[DFT-PBEsol] zinc-blende silicon carbide, fluorine interstitial defect, charge state +1 (remark: from a small supercell, whose images affect the defect strongly; rough, as an atom is too loosely held to be harmonic): F self-force constant along the softest principal axis = 1.7 eV/Å², intermediate principal value of the onsite force-constant tensor Φ_ii of the fluorine atom = 6.5 eV/Å², largest eigenvalue of the on-site force-constant matrix of F = 38.5 eV/Å²